Computed values

Crystal & Case & Functional & Result \\
\hline
an isolated pair of neutral Fe and Hf atoms & lowest electronic state found & scalar-relativistic r²SCAN & relative energy E$_{rel}$ of the second-lowest vs. the lowest electronic configuration found at 0.3 Å 0.64 eV; relative energy E$_{rel}$ of the second-lowest vs. the lowest electronic configuration found at 0.35 Å 0.78 eV; relative energy E$_{rel}$ of the second-lowest vs. the lowest electronic configuration found at 0.4 Å 0.56 eV; relative energy E$_{rel}$ of the second-lowest vs. the lowest electronic configuration found at 0.45 Å 0.05 eV; relative energy E$_{rel}$ of the second-lowest vs. the lowest electronic configuration found at 0.5 Å 0.16 eV; relative energy E$_{rel}$ of the second-lowest vs. the lowest electronic configuration found at 0.6 Å 0.09 eV \\
isolated N⁰–Lu⁰ atom pair & lowest electronic state found & scalar-relativistic r²SCAN & relative energy E$_{rel}$ of the second-lowest vs. the lowest electronic configuration found at 0.2 Å 0.10 eV; relative energy E$_{rel}$ of the second-lowest vs. the lowest electronic configuration found at 0.25 Å 0.87 eV; relative energy E$_{rel}$ of the second-lowest vs. the lowest electronic configuration found at 0.3 Å 0.92 eV; relative energy E$_{rel}$ of the second-lowest vs. the lowest electronic configuration found at 0.35 Å 0.85 eV; relative energy E$_{rel}$ of the second-lowest vs. the lowest electronic configuration found at 0.4 Å 0.76 eV; relative energy E$_{rel}$ of the second-lowest vs. the lowest electronic configuration found at 0.45 Å 0.68 eV \\